Simulation summary

formula & case & theory & remark & result \\
\hline
neutral Li atom interacting with a neutral Ir atom in vacuum & lowest electronic state found, relative to the separate atoms & scalar-relativistic ωB97M-V & not checked against measurements & interaction energy ΔE$_{int}$ at 0.125 Å 9563.5 eV; interaction energy ΔE$_{int}$ at 0.15 Å 6795.9 eV; interaction energy ΔE$_{int}$ at 0.2 Å 3748.2 eV; interaction energy ΔE$_{int}$ at 0.25 Å 2282.8 eV; interaction energy ΔE$_{int}$ at 0.3 Å 1495.3 eV; interaction energy ΔE$_{int}$ at 0.35 Å 1022.6 eV \\
neutral N atom interacting with a neutral Ru atom in vacuum & lowest electronic state found, relative to the separate atoms & scalar-relativistic CCSD(T) & not checked against measurements & interaction energy ΔE$_{int}$ at 1 Å 27.46 eV; interaction energy ΔE$_{int}$ at 1.1 Å 12.30 eV; interaction energy ΔE$_{int}$ at 1.2 Å 3.664 eV; interaction energy ΔE$_{int}$ at 1.3 Å -1.160 eV; interaction energy ΔE$_{int}$ at 1.4 Å -3.649 eV \\